Simulation summary

Compound	Space group	System	Method	Surface energy [J/m2]
Nb5Mo5Si6	Cm	(110) surface	r2SCAN meta-GGA	2.2
Ti4Hg2N	Fd-3m	(331) surface	r2SCAN+rVV10	1.8